[MS-B86bl] Mg2AuSn (space group P4/mmm), (110) surface, 11.5 Å film: work function = 3.9 eV
[DFT-HSE06] Pd2AgGa, (110) film, about 8 Å thick, with Cd for the outermost Ag: work function = 4.4 eV